First-principles data

Nb5Ga2As (space group I4/mcm) / r²SCAN / quadrupole coupling size (As): 40.2 MHz / highest NQR line (As): 20.1 MHz
Ca2BN2Cl (space group R-3m) / r²SCAN / electron density of states mass: 0.46 m_e / effective density of conduction states at 300 K: 7.9e+18 per cm³ / distance to the next conduction band: 1.36 eV / hole mass: 6.3 m_e / hole density of states mass: 15 m_e / effective density of valence states at 300 K: 1.4e+21 per cm³
Sr3IrN3 (space group P63/m) / r²SCAN / electrons per atom (filled shells, Ir 5d): 7.1 / band centre from the Fermi level (filled shells, Ir 5d): -4.25 eV / electrons per atom (filled shells, N 2p): 4.4 / band centre from the Fermi level (filled shells, N 2p): -3.59 eV
Mg2ZnSn2 (space group Ibam) / r²SCAN / states at the Fermi level: 0.36 per eV per atom
NbS2Br2 (space group C2/m) / HSE06 / calculated least direct gap: 2.35 eV / calculated band gap with spin-orbit coupling: 2.34 eV
SrRhCuH6 (space group P312) / HSE06 / calculated band gap: 1.1 eV
Y2S (space group P4/nmm) / r²SCAN+rVV10 / shear modulus: 45.4 GPa / Young's modulus: 112 GPa / Poisson ratio: 0.23 / density: 4.54 g/cm³ / hydrostatic bulk modulus: 69.3 GPa / universal anisotropy index: 0.43
RbKSnO3 (space group C2/c) / r²SCAN shifted to the HSE06 gap / onset of direct absorption at 1 per μm: 4.02 eV / calculated onset above band gap: 0.18 eV / onset of direct absorption at 10 per μm: 4.92 eV / direct absorption at 589 nm: 0.00 per μm / efficiency of an ideal solar cell 0.5 μm thick by direct absorption: 0.1 %
TlHg3As2Cl3 (space group Pbcm) / r²SCAN+rVV10 / electron density of states mass: 0.55 m_e / effective density of conduction states at 300 K: 1e+19 per cm³ / distance to the next conduction band: 0.69 eV / hole mass: 0.40 m_e / hole density of states mass: 0.48 m_e / effective density of valence states at 300 K: 8.3e+18 per cm³
Ba6IrGa (space group Pm) / r²SCAN / volume: 49 Å³ per atom
half-Heusler LiGaSi / r²SCAN / electrons per atom (filled shells, Ga 4s): 1.1 / band centre from the valence band top (filled shells, Ga 4s): -7.90 eV / electrons per atom (filled shells, Ga 4p): 2.5 / band centre from the valence band top (filled shells, Ga 4p): -4.08 eV / electrons per atom (filled shells, Si 3p): 3.0 / band centre from the valence band top (filled shells, Si 3p): -3.63 eV
AgMgF6 (space group P-31c) / r²SCAN / electron mass (in the ab plane): 15 m_e / electron mass (along c): 9.3 m_e